Simulation summary

| compound | space group | functional | remark | enthalpy of mixing ΔH_mix from the Im-3m end members Co3AgAl4 and Co3IrAl4 [meV/atom] |
|---|---|---|---|---|
| Co6AgIrAl8 | Pm-3m | r2SCAN meta-GGA | doubtful: it includes the strain energy of another functional's geometry | -1.249 |